First-principles data

Within rev-vdW-DF2, CH3CHCH* dissociation to CH3CCH* + H* at the (100) surface of iridium is found to have a C-H distance in the transition state (breaking bond) of 1.41 Å, a magnitude of the transition state's imaginary frequency (rigid slab) of 618 cm-1, a net Bader charge on the adsorbate in the transition state of -0.26 e and a zero-point correction to the forward barrier of -0.10 eV.
Within rev-vdW-DF2, the decomposition of surface-bound (CH3)3CNH2 to surface-bound CH3C(CH2)(CH3)NH2 and H on Ru(0001) with 2.0 coadsorbed CH2CHCHCH2 per nm² (1.02 nm² of surface per periodic cell) is found to have a C-H distance in the transition state (breaking bond) of 1.53 Å, a magnitude of the transition state's imaginary frequency (rigid slab) of 988 cm-1, a net Bader charge on the adsorbate in the transition state of -0.12 e and a zero-point correction to the forward barrier of -0.18 eV.
Within rev-vdW-DF2, Rh(CH2CHCH2)(CO)2* + O* → Rh(CH2CHCH)(CO)2* + OH* on Rh(211) predosed to 7.5 O per nm² (1.07 nm² of surface per periodic cell) (remark: the layer rearranges into a higher form than its reference, and a lower one may exist) is found to have a C-H distance in the transition state (breaking bond) of 1.27 Å, a H-O distance in the transition state (forming bond) of 1.34 Å, a magnitude of the transition state's imaginary frequency (rigid slab) of 1096 cm-1, a net Bader charge on the adsorbate in the transition state of -0.51 e and a zero-point correction to the forward barrier of -0.12 eV.